Computed values

- hexafluoroacetylacetone (enol) adsorbed on bare Cu(111), coverage 1.14 per nm², intact: r2SCAN+rVV10 substrate deformation energy E_def,sub 0.21 eV, energy cost of distorting the adsorbate from its free geometry to its adsorbed geometry 2.15 eV, ΔE_int of the deformed adsorbate and slab -3.14 eV, adsorption energy contribution from nonlocal vdW correlation -0.77 eV
- NH3 adsorbed on hydroxylated monoclinic HfO2(-111), with 2.3 terminal OH and 2.3 bridging OH per nm², coverage 0.76 per nm², intact: r2SCAN+rVV10 substrate deformation energy E_def,sub 0.21 eV, energy cost of distorting the adsorbate from its free geometry to its adsorbed geometry 0.01 eV, ΔE_int of the deformed adsorbate and slab -1.69 eV, adsorption energy contribution from nonlocal vdW correlation -0.17 eV, change in zero-point energy upon adsorption 0.13 eV, highest-frequency harmonic mode of the adsorbate 3573 1/cm